Computed values

With PBEsol ΔSCF on r²SCAN+rVV10 geometries, we obtain for a Hf atom (bonded to 4 N, and to 2 O of the surface) of intact adsorbed Hf(NMe2)4 on clean m-ZrO2(-111) (0.75 nm⁻² coverage) (remark: its lab check passed, but had no case like this; its calibration, in a metal, may not carry over; less sure for a transition metal in a compound) a Hf 4f7/2 binding energy (referenced to the vacuum level of the adsorbate-free surface, calibrated to one measured line) of 20.14 eV.
With r²SCAN on r²SCAN+rVV10 geometries, we obtain for a C atom (in C3H9HfO3; bonded to 3 H and O; C-O 1.45 Å) of reacted Hf(OMe)4 (split into C3H9HfO3 (on O and Si) and CH3O (on Si)) on dehydrated a-SiO2 surface carrying free OH groups (1.4 per nm²) alongside strained, exposed Si atoms (0.69 nm⁻² coverage) (remark: one small patch, and a learned potential made the glass; the surface is metastable, as it has a lower form; other products may be lower) an atoms-in-molecules (AIM) charge on C in the ground state of 0.40 e, a C Bader charge (core-hole state, incl. hole charge) of -0.61 e and a Bader electron gain ΔN of the adsorbate in response to core ionization (overestimates the transferred charge) of 0.13.
Calculations on an O atom (bonded to H and C, and to Ru of the surface) of intact adsorbed HCOOH on clean RuAl(110) slab (1.00 nm⁻² coverage) with r²SCAN ΔSCF on r²SCAN+rVV10 geometries (remark: its lab check passed, but had no case like this; at best metastable, as a reacted form is lower) yield an O 1s core-electron binding energy (CEBE) from E_F on a scale anchored to one measured line of 533.32 eV.
With PBE0-D3(BJ)/SMD//B3LYP-D4 with no outer waters, we obtain for the aqueous conversion of [In(C2H4NO2)(H2O)4]²⁺ (octahedral, singlet, ligand bound by 1 amine N and 1 carboxyl O) to [In(C2H4NO2)(H2O)5]²⁺ (capped trigonal prismatic, singlet, ligand bound by 1 amine N and 1 carboxyl O) (balanced by liquid water; ligand, in any protonation state: glycinate) (remark: not checked against measurements) a ΔG°(25 °C) of 21.8 kJ mol⁻¹.
With optB88-vdW//r²SCAN+rVV10, we obtain for the reaction Ru(dmbd)(CO)3 → Ru(dmbd)(CO)2* + CO* (Ru(dmbd)(CO)3 = tricarbonyl(2,3-dimethylbutadiene)ruthenium) at a full inhibitor layer of acetic acid (bound by AcOH → C2H3O2* + ½ H2; 6.7 per nm²), less one molecule per cell, on clean Cu(111) (cell footprint 1.48 nm²) (remark: not checked against measurements; a product has no bond to the surface, and might desorb; a surface atom is drawn up, over an unknown barrier) a reaction energy to the adsorbed products, relative to the separated reactants of 0.50 eV.
With rev-vdW-DF2, we obtain for the band of the O-H stretch of weakly hydrogen-bonded OH bonded to two Al (3 modes per cell) at the reacting site after the step O-H* + HfCl4 → O-HfCl3* + HCl on hydroxylated α-Al2O3(0001), with 15.3 bridging OH per nm² (1.4 nm² cell) (remark: such values missed their lab check in r2SCAN+rVV10; the product may have lower forms) an intensity-weighted band center in the harmonic approximation of 3572 cm-1.
Calculations on the gas-phase dissociative electron attachment e⁻ + C5F10O → (CF3)2CFCO⁻ (as loosely held pieces) + CF3 (parent molecule: perfluoro(3-methyl-2-butanone)) with B2GP-PLYP-D3(BJ)//ωB97X-D3(BJ) (remark: not checked against measurements) yield a reaction threshold energy from thermochemistry at 0 K of 0.80 eV.
Calculations on a ferroelectric o-phase (Pca21) Hf0.5Zr0.5O2 (001) layer between two grounded Mo (110) contacts (8 cation planes thick, ordered alloy, bcc Mo strained to fit the film, single domain, polarization counted from cubic fluorite, with Si in place of all the outermost cations at its top interface, polarized toward the top interface) with r²SCAN+rVV10 (remark: not checked against measurements; an interface reacted) yield an out-of-plane electric field E_z inside the film (negative if antiparallel to P) of -3.8 MV/cm.
Calculations on titanium on the gallium site (TiGa) in α-gallium(III) nitride (overall spin moment 0 μB when the defect charge is +1, 1 μB when it is 0) with DFT (r2SCAN) (remark: one charge would lose its carrier to a band; from an extrapolated curve; such barriers missed their lab check, and real ones can be far lower) yield a Marcus barrier for electron capture in charge state +1 of 0.33 eV and a Marcus-theory energy barrier to hole capture, initial charge 0 of 2.03 eV.
Calculations on a free-standing 1.12 nm thick (111) film of IrAl (Pm-3m) (13 atomic layers, both faces Al-terminated, 300 K, current along [10-1]) with DFT (r2SCAN) (remark: not checked against measurements) yield a ballistic conductance per unit width at E − E_F = -0.2 eV of 9.80 G₀/nm, a ballistic conductance per unit width at E − E_F = -0.1 eV of 9.06 G₀/nm, a ballistic conductance per unit width at E − E_F = +0.1 eV of 6.94 G₀/nm and a ballistic conductance per unit width at E − E_F = +0.2 eV of 7.22 G₀/nm.
With r²SCAN+rVV10, we obtain for AlMe2Cl adsorbed on TiN(111), with a full layer of O in the places of the next N (coverage 1.08 per nm², intact) (remark: partly dissociated, with a bond stretched by over 18%; an idealized termination; a bond of the surface opens) a surface deformation energy of 1.96 eV, an adsorbate distortion energy of 1.92 eV, an adsorbate-surface interaction energy E_int at the adsorbed geometry of -5.40 eV and a nonlocal dispersion component of E_ads of -0.33 eV.
Calculations on the reaction Mo(PhEt)2 → Mo(PhEt)* + PhEt* (Mo(PhEt)2 = bis(ethylbenzene)molybdenum) at a full inhibitor layer of 3-hexyne (bound by hexyne → C6H9* + ½ H2; 3.3 per nm²) on clean Mo(110) (cell footprint 1.54 nm²) with rev-vdW-DF2//r²SCAN+rVV10 (remark: not checked against measurements; a structure isn't fully relaxed; a surface atom is drawn up, over an unknown barrier; from a constrained structure, not a true saddle; its electronic state is in doubt; the inhibitors move aside, over an unknown barrier) yield an E_TS relative to the separated reactants of 8.11 eV and a transition-state energy difference between the inhibited and uninhibited surfaces (inhibited − uninhibited, each at its best site) of 11.01 eV.
With scalar-relativistic ωB97M-V, we obtain for an isolated pair of neutral K and Ag atoms (lowest electronic state found, classical scattering by the repulsive part of the potential, by centre-of-mass energy) (remark: not checked against measurements) a momentum transfer cross-section σ_mt at a collision energy of 100 eV of 4.09 Å², a momentum transfer cross-section σ_mt at a collision energy of 300 eV of 2.48 Å², a momentum transfer cross-section σ_mt at a collision energy of 1000 eV of 1.35 Å² and a momentum transfer cross-section σ_mt at a collision energy of 3000 eV of 0.666 Å².
With HSE06 ΔSCF on r²SCAN+rVV10 geometries, we obtain for an Al atom (in AlCl2; bonded to 2 Cl, and to Si of the surface) of reacted AlMeCl2 (split into AlCl2 (on Si) and CH3 (on Si)) on adsorbate-free Si(100) with buckled Si-Si dimers in a p(2×2) arrangement (0.85 nm⁻² coverage) (remark: its lab check passed, but had no case like this; its calibration, in a metal, may not carry over; other products may be lower) an Al 2p3/2 binding energy (referenced to the vacuum level of the adsorbate-free surface, calibrated to one measured line) of 79.79 eV.
With r²SCAN-D4//ωB97X-D3(BJ), we obtain for the dissociative attachment process e + BF3(OH2) → F⁻ + BF2(OH2) in the gas phase (remark: not checked against measurements) a reaction threshold energy from thermochemistry at 0 K of 3.90 eV.
With DFT (PBEsol), we obtain for S substituting for Co at the coincidence interface of Si-terminated CoSi2(111) with Ta-terminated WC-type TaN(0001) (one solute per 0.86 nm² of interface, lattice-matched at 7:12 surface cells with a 10.9° twist, mismatch strain of -2.2% and -2.2% taken up by TaN) (remark: not checked against measurements; an idealized interface, with no sites tried inside the TaN) an energy change on moving the solute from a substitutional site in bulk CoSi2 to the most stable segregation site of -0.29 eV.